1. La2FeAlO6 in R-3, neutral O vacancy, 40-atom cell: DD-r2SCANH (remark: not the ground state; doubtful: the k-mesh, or the interpolation on it, may be too coarse) calculated HOMO-LUMO energy gap ΔE_HL 0.445 eV
2. Cu₆ScSi₂ in P4/mmm, neutral Oᵢ, 36-atom cell, from the pure elements: SevenNet-0 (machine-learned potential) (remark: doubtful: it relaxed to a cell whose proportions differ from the given one's by over 8%) formation enthalpy -1.5 eV
3. GaRb₄I₅ in I4, (100)-oriented surface, 22.5 Å film: SG4 E_vac − E_VBM 4.9 eV
4. MgScCu2 in Fm-3m: PET-OMat-S (machine-learned potential) bulk elastic modulus 79 GPa